DFT results

| formula | symmetry | case | functional | upper cut-off frequency enclosing 50% of the integrated spectral thermal conductivity κ(ω) for 100 nm grains [1/cm] | upper cut-off frequency enclosing 90% of the integrated spectral thermal conductivity κ(ω) for 100 nm grains [1/cm] |
|---|---|---|---|---|---|
| Sr2InGaS5 | Cmc21 | at 300 K | DFT-r2SCAN | 52 | 175 |